Simulation summary

| Crystal | System | Method | Remark | log10 uptake rate on Mo(110) minus log10 uptake rate on SiO2 at 150 °C | log10 uptake rate on Mo(110) minus log10 uptake rate on SiO2 at 250 °C | log10 uptake rate on Mo(110) minus log10 uptake rate on SiO2 at 350 °C |
|---|---|---|---|---|---|---|
| clean (110) surface of molybdenum in comparison with amorphous SiO2 bearing 4.1 OH per square nanometer | initial uptake of Mo(CO)6 after the inhibitor butyl(dimethylamino)dimethylsilane (100 Pa; a layer with a one-molecule gap in each cell wherever it stays), at 10 Pa precursor | transition-state theory on optB88-vdW//r2SCAN+rVV10 (no better than guessing on published processes) | r2SCAN+rVV10 missed its lab check on sticking probabilities; first steps on ideal surfaces, not a film's selectivity; one patch of a glass that a learned potential made; the slab has a lower form; this approach missed its lab check on selectivity; uptake on Mo(110) may be too high; uptake on SiO2 is rough | 11.8 | 10.3 | 9.3 |